Simulation summary

LAK + Boltzmann transport with a constant mean free path run on epsilon-ZrH₂, r2SCAN-optimized geometry (remark: not checked against measurements) finished: three-axis average of the transverse orbital MR at a field-mean free path product of 100 T nm = 1.6 %, three-axis average of the transverse orbital MR at a field-mean free path product of 1000 T nm = 71 %, three-axis-averaged longitudinal orbital magnetoresistance at Bλ = 100 T·nm = 0.85 %, three-axis-averaged longitudinal orbital magnetoresistance at Bλ = 1000 T·nm = 25 %
HSE06 + Boltzmann transport with a constant mean free path run on Ti₂Sn₃ (Cmce), r2SCAN cell and atomic positions, with b > c > a (remark: not checked against measurements) finished: three-axis average of the transverse orbital MR at a field-mean free path product of 100 T nm = 3.0 %, three-axis average of the transverse orbital MR at a field-mean free path product of 1000 T nm = 78 %, three-axis-averaged longitudinal orbital magnetoresistance at Bλ = 100 T·nm = 1.6 %, three-axis-averaged longitudinal orbital magnetoresistance at Bλ = 1000 T·nm = 29 %
HSE06 + Boltzmann transport with a constant mean free path run on MoP₄ (C2/c), r2SCAN cell and atomic positions, with b > c > a (remark: not checked against measurements; its Fermi surface is small, so slight doping could change this greatly; this method found a gap on its coarse mesh, which may be false) finished: three-axis average of the transverse orbital MR at a field-mean free path product of 100 T nm = 6.9 %, three-axis average of the transverse orbital MR at a field-mean free path product of 1000 T nm = 350 %, three-axis-averaged longitudinal orbital magnetoresistance at Bλ = 100 T·nm = 0.65 %, three-axis-averaged longitudinal orbital magnetoresistance at Bλ = 1000 T·nm = 3.2 %
HSE06 + Boltzmann transport with a constant mean free path run on BaZnSi (P6₃/mmc), r2SCAN-optimized geometry (remark: not checked against measurements) finished: three-axis average of the transverse orbital MR at a field-mean free path product of 100 T nm = 1.6 %, three-axis average of the transverse orbital MR at a field-mean free path product of 1000 T nm = 77 %, three-axis-averaged longitudinal orbital magnetoresistance at Bλ = 100 T·nm = 0.13 %, three-axis-averaged longitudinal orbital magnetoresistance at Bλ = 1000 T·nm = 3.6 %
r²SCAN+SOC + Boltzmann transport with a constant mean free path run on Au₃In (Pmmn), r2SCAN cell and atomic positions, with b > c > a (remark: not checked against measurements) finished: three-axis average of the transverse orbital MR at a field-mean free path product of 100 T nm = 2.5 %, three-axis average of the transverse orbital MR at a field-mean free path product of 1000 T nm = 53 %, three-axis-averaged longitudinal orbital magnetoresistance at Bλ = 100 T·nm = 1.0 %, three-axis-averaged longitudinal orbital magnetoresistance at Bλ = 1000 T·nm = 17 %
HSE06 + Boltzmann transport with a constant mean free path run on Pt2ZrIn (Fm-3m), r2SCAN structure (remark: not checked against measurements; the lattice has imaginary phonons at 295 K in one or more functionals) finished: three-axis average of the transverse orbital MR at a field-mean free path product of 100 T nm = 1.5 %, three-axis average of the transverse orbital MR at a field-mean free path product of 1000 T nm = 46 %, three-axis-averaged longitudinal orbital magnetoresistance at Bλ = 100 T·nm = 0.95 %, three-axis-averaged longitudinal orbital magnetoresistance at Bλ = 1000 T·nm = 17 %
r²SCAN + Boltzmann transport with a constant mean free path run on YPdGa (Pnma), structure optimized with r2SCAN, axes chosen so that c > a > b (remark: not checked against measurements) finished: three-axis average of the transverse orbital MR at a field-mean free path product of 100 T nm = 2.3 %, three-axis average of the transverse orbital MR at a field-mean free path product of 1000 T nm = 52 %, three-axis-averaged longitudinal orbital magnetoresistance at Bλ = 100 T·nm = 1.3 %, three-axis-averaged longitudinal orbital magnetoresistance at Bλ = 1000 T·nm = 22 %
r²SCAN + Boltzmann transport with a constant mean free path run on YPdSn (Pnma), structure optimized with r2SCAN, axes chosen so that c > a > b (remark: not checked against measurements) finished: three-axis average of the transverse orbital MR at a field-mean free path product of 100 T nm = 2.4 %, three-axis average of the transverse orbital MR at a field-mean free path product of 1000 T nm = 48 %, three-axis-averaged longitudinal orbital magnetoresistance at Bλ = 100 T·nm = 1.4 %, three-axis-averaged longitudinal orbital magnetoresistance at Bλ = 1000 T·nm = 25 %
LAK + Boltzmann transport with a constant mean free path run on CaAuIn₂ (Cmcm), r2SCAN cell and atomic positions, with b > c > a (remark: not checked against measurements) finished: three-axis average of the transverse orbital MR at a field-mean free path product of 100 T nm = 1.6 %, three-axis average of the transverse orbital MR at a field-mean free path product of 1000 T nm = 33 %, three-axis-averaged longitudinal orbital magnetoresistance at Bλ = 100 T·nm = 0.66 %, three-axis-averaged longitudinal orbital magnetoresistance at Bλ = 1000 T·nm = 14 %
LAK + Boltzmann transport with a constant mean free path run on SrPd₂Ge₂ (I4/mmm), r2SCAN-optimized geometry (remark: not checked against measurements) finished: three-axis average of the transverse orbital MR at a field-mean free path product of 100 T nm = 1.3 %, three-axis average of the transverse orbital MR at a field-mean free path product of 1000 T nm = 35 %, three-axis-averaged longitudinal orbital magnetoresistance at Bλ = 100 T·nm = 0.77 %, three-axis-averaged longitudinal orbital magnetoresistance at Bλ = 1000 T·nm = 17 %
r²SCAN + Boltzmann transport with a constant mean free path run on D024 HfPt₃, r2SCAN-optimized geometry (remark: not checked against measurements) finished: three-axis average of the transverse orbital MR at a field-mean free path product of 100 T nm = 1.5 %, three-axis average of the transverse orbital MR at a field-mean free path product of 1000 T nm = 70 %, three-axis-averaged longitudinal orbital magnetoresistance at Bλ = 100 T·nm = 0.27 %, three-axis-averaged longitudinal orbital magnetoresistance at Bλ = 1000 T·nm = 5.3 %
HSE06 + Boltzmann transport with a constant mean free path run on Mo₂RuB₂ (Pnnm), structure optimized with r2SCAN, axes chosen so that b > a > c (remark: not checked against measurements) finished: three-axis average of the transverse orbital MR at a field-mean free path product of 100 T nm = 3.4 %, three-axis average of the transverse orbital MR at a field-mean free path product of 1000 T nm = 64 %, three-axis-averaged longitudinal orbital magnetoresistance at Bλ = 100 T·nm = 2.0 %, three-axis-averaged longitudinal orbital magnetoresistance at Bλ = 1000 T·nm = 27 %
r²SCAN+SOC + Boltzmann transport with a constant mean free path run on YNiP (P6₃/mmc), r2SCAN-optimized geometry (remark: not checked against measurements) finished: three-axis average of the transverse orbital MR at a field-mean free path product of 100 T nm = 1.5 %, three-axis average of the transverse orbital MR at a field-mean free path product of 1000 T nm = 40 %, three-axis-averaged longitudinal orbital magnetoresistance at Bλ = 100 T·nm = 0.097 %, three-axis-averaged longitudinal orbital magnetoresistance at Bλ = 1000 T·nm = 2.8 %
r²SCAN+SOC + Boltzmann transport with a constant mean free path run on Lu₃Ni₇B₂ (P6₃/mmc), r2SCAN-optimized geometry (remark: not checked against measurements) finished: three-axis average of the transverse orbital MR at a field-mean free path product of 100 T nm = 2.4 %, three-axis average of the transverse orbital MR at a field-mean free path product of 1000 T nm = 56 %, three-axis-averaged longitudinal orbital magnetoresistance at Bλ = 100 T·nm = 0.90 %, three-axis-averaged longitudinal orbital magnetoresistance at Bλ = 1000 T·nm = 17 %
r²SCAN + Boltzmann transport with a constant mean free path run on Ca₄Rh₃H₁₂ (Im3̄m), r2SCAN-optimized geometry (remark: not checked against measurements) finished: three-axis average of the transverse orbital MR at a field-mean free path product of 100 T nm = 1.4 %, three-axis average of the transverse orbital MR at a field-mean free path product of 1000 T nm = 30 %, three-axis-averaged longitudinal orbital magnetoresistance at Bλ = 100 T·nm = 0.14 %, three-axis-averaged longitudinal orbital magnetoresistance at Bλ = 1000 T·nm = 1.0 %
LAK + Boltzmann transport with a constant mean free path run on NbS3-HP (P21/m), r2SCAN structure, axes b < a < c (remark: not checked against measurements; without dispersion, so weakly bound layers or chains may lie too far apart) finished: three-axis average of the transverse orbital MR at a field-mean free path product of 100 T nm = 2.2 %, three-axis average of the transverse orbital MR at a field-mean free path product of 1000 T nm = 140 %, three-axis-averaged longitudinal orbital magnetoresistance at Bλ = 100 T·nm = 1.2 %, three-axis-averaged longitudinal orbital magnetoresistance at Bλ = 1000 T·nm = 36 %
r²SCAN + Boltzmann transport with a constant mean free path run on hexagonal Mg₂Ni, r2SCAN-optimized geometry (remark: not checked against measurements) finished: three-axis average of the transverse orbital MR at a field-mean free path product of 100 T nm = 7.0 %, three-axis average of the transverse orbital MR at a field-mean free path product of 1000 T nm = 140 %, three-axis-averaged longitudinal orbital magnetoresistance at Bλ = 100 T·nm = 4.0 %, three-axis-averaged longitudinal orbital magnetoresistance at Bλ = 1000 T·nm = 55 %
LAK + Boltzmann transport with a constant mean free path run on Li2AgGe (R-3m), r2SCAN structure (remark: not checked against measurements) finished: three-axis average of the transverse orbital MR at a field-mean free path product of 100 T nm = 1.7 %, three-axis average of the transverse orbital MR at a field-mean free path product of 1000 T nm = 55 %, three-axis-averaged longitudinal orbital magnetoresistance at Bλ = 100 T·nm = 1.4 %, three-axis-averaged longitudinal orbital magnetoresistance at Bλ = 1000 T·nm = 21 %
HSE06 + Boltzmann transport with a constant mean free path run on CsCl-type RhBe, r2SCAN-optimized geometry (remark: not checked against measurements) finished: three-axis average of the transverse orbital MR at a field-mean free path product of 100 T nm = 0.17 %, three-axis average of the transverse orbital MR at a field-mean free path product of 1000 T nm = 8.0 %, three-axis-averaged longitudinal orbital magnetoresistance at Bλ = 100 T·nm = 0.058 %, three-axis-averaged longitudinal orbital magnetoresistance at Bλ = 1000 T·nm = 1.9 %
LAK + Boltzmann transport with a constant mean free path run on Ta5Ge3B (P63/mcm), r2SCAN structure (remark: not checked against measurements) finished: three-axis average of the transverse orbital MR at a field-mean free path product of 100 T nm = 4.1 %, three-axis average of the transverse orbital MR at a field-mean free path product of 1000 T nm = 93 %, three-axis-averaged longitudinal orbital magnetoresistance at Bλ = 100 T·nm = 2.1 %, three-axis-averaged longitudinal orbital magnetoresistance at Bλ = 1000 T·nm = 29 %
HSE06 + Boltzmann transport with a constant mean free path run on Lu₃Ru (Pnma), structure optimized with r2SCAN, axes chosen so that b > a > c (remark: not checked against measurements) finished: three-axis average of the transverse orbital MR at a field-mean free path product of 100 T nm = 4.8 %, three-axis average of the transverse orbital MR at a field-mean free path product of 1000 T nm = 110 %, three-axis-averaged longitudinal orbital magnetoresistance at Bλ = 100 T·nm = 2.6 %, three-axis-averaged longitudinal orbital magnetoresistance at Bλ = 1000 T·nm = 47 %
LAK + Boltzmann transport with a constant mean free path run on TiOsP (P6̄2m), r2SCAN-optimized geometry (remark: not checked against measurements) finished: three-axis average of the transverse orbital MR at a field-mean free path product of 100 T nm = 2.3 %, three-axis average of the transverse orbital MR at a field-mean free path product of 1000 T nm = 57 %, three-axis-averaged longitudinal orbital magnetoresistance at Bλ = 100 T·nm = 1.1 %, three-axis-averaged longitudinal orbital magnetoresistance at Bλ = 1000 T·nm = 25 %
LAK + Boltzmann transport with a constant mean free path run on cubic Laves phase HfW₂, r2SCAN-optimized geometry (remark: not checked against measurements) finished: three-axis average of the transverse orbital MR at a field-mean free path product of 100 T nm = 0.73 %, three-axis average of the transverse orbital MR at a field-mean free path product of 1000 T nm = 25 %, three-axis-averaged longitudinal orbital magnetoresistance at Bλ = 100 T·nm = 0.11 %, three-axis-averaged longitudinal orbital magnetoresistance at Bλ = 1000 T·nm = 3.9 %
r²SCAN+SOC + Boltzmann transport with a constant mean free path run on PtGe₂ (Pnnm), structure optimized with r2SCAN, axes chosen so that b > a > c (remark: not checked against measurements) finished: three-axis average of the transverse orbital MR at a field-mean free path product of 100 T nm = 2.0 %, three-axis average of the transverse orbital MR at a field-mean free path product of 1000 T nm = 59 %, three-axis-averaged longitudinal orbital magnetoresistance at Bλ = 100 T·nm = 0.48 %, three-axis-averaged longitudinal orbital magnetoresistance at Bλ = 1000 T·nm = 12 %
r²SCAN + Boltzmann transport with a constant mean free path run on Pt₅Bi₈I₃ (C2/m), structure optimized with r2SCAN, axes chosen so that a > c > b (remark: not checked against measurements; without dispersion, so weakly bound layers or chains may lie too far apart) finished: three-axis average of the transverse orbital MR at a field-mean free path product of 100 T nm = 2.2 %, three-axis average of the transverse orbital MR at a field-mean free path product of 1000 T nm = 75 %, three-axis-averaged longitudinal orbital magnetoresistance at Bλ = 100 T·nm = 1.3 %, three-axis-averaged longitudinal orbital magnetoresistance at Bλ = 1000 T·nm = 30 %
r²SCAN+SOC + Boltzmann transport with a constant mean free path run on LiIrGa2 (Fm-3m), r2SCAN structure (remark: not checked against measurements) finished: three-axis average of the transverse orbital MR at a field-mean free path product of 100 T nm = 0.24 %, three-axis average of the transverse orbital MR at a field-mean free path product of 1000 T nm = 13 %, three-axis-averaged longitudinal orbital magnetoresistance at Bλ = 100 T·nm = 0.19 %, three-axis-averaged longitudinal orbital magnetoresistance at Bλ = 1000 T·nm = 9.8 %
PBEsol + Boltzmann transport with a constant mean free path run on CsCl-type LiAg (Pm-3m), r2SCAN structure (remark: not checked against measurements) finished: three-axis average of the transverse orbital MR at a field-mean free path product of 100 T nm = 0.81 %, three-axis average of the transverse orbital MR at a field-mean free path product of 1000 T nm = 26 %, three-axis-averaged longitudinal orbital magnetoresistance at Bλ = 100 T·nm = 0.096 %, three-axis-averaged longitudinal orbital magnetoresistance at Bλ = 1000 T·nm = 1.3 %
r²SCAN+SOC + Boltzmann transport with a constant mean free path run on C40 NbSi2 (P6222), r2SCAN structure (remark: not checked against measurements) finished: three-axis average of the transverse orbital MR at a field-mean free path product of 100 T nm = 0.61 %, three-axis average of the transverse orbital MR at a field-mean free path product of 1000 T nm = 26 %, three-axis-averaged longitudinal orbital magnetoresistance at Bλ = 100 T·nm = 0.46 %, three-axis-averaged longitudinal orbital magnetoresistance at Bλ = 1000 T·nm = 19 %
r²SCAN+SOC + Boltzmann transport with a constant mean free path run on La2MgNi2 (P4/mbm), r2SCAN structure (remark: not checked against measurements) finished: three-axis average of the transverse orbital MR at a field-mean free path product of 100 T nm = 2.3 %, three-axis average of the transverse orbital MR at a field-mean free path product of 1000 T nm = 53 %, three-axis-averaged longitudinal orbital magnetoresistance at Bλ = 100 T·nm = 1.1 %, three-axis-averaged longitudinal orbital magnetoresistance at Bλ = 1000 T·nm = 21 %
r²SCAN + Boltzmann transport with a constant mean free path run on Pd₅AgP (P4/mmm), r2SCAN-optimized geometry (remark: not checked against measurements) finished: three-axis average of the transverse orbital MR at a field-mean free path product of 100 T nm = 1.4 %, three-axis average of the transverse orbital MR at a field-mean free path product of 1000 T nm = 54 %, three-axis-averaged longitudinal orbital magnetoresistance at Bλ = 100 T·nm = 0.37 %, three-axis-averaged longitudinal orbital magnetoresistance at Bλ = 1000 T·nm = 8.4 %
LAK + Boltzmann transport with a constant mean free path run on CuAu-type NaBi, r2SCAN-optimized geometry (remark: not checked against measurements; without dispersion, so weakly bound layers or chains may lie too far apart; the lattice has imaginary phonons at 295 K in one or more functionals) finished: three-axis average of the transverse orbital MR at a field-mean free path product of 100 T nm = 1.5 %, three-axis average of the transverse orbital MR at a field-mean free path product of 1000 T nm = 31 %, three-axis-averaged longitudinal orbital magnetoresistance at Bλ = 100 T·nm = 0.36 %, three-axis-averaged longitudinal orbital magnetoresistance at Bλ = 1000 T·nm = 6.4 %
PBEsol + Boltzmann transport with a constant mean free path run on Ca5Si3 (I4/mcm), r2SCAN structure (remark: not checked against measurements; the structure isn't fully relaxed) finished: three-axis average of the transverse orbital MR at a field-mean free path product of 100 T nm = 2.9 %, three-axis average of the transverse orbital MR at a field-mean free path product of 1000 T nm = 89 %, three-axis-averaged longitudinal orbital magnetoresistance at Bλ = 100 T·nm = 0.96 %, three-axis-averaged longitudinal orbital magnetoresistance at Bλ = 1000 T·nm = 12 %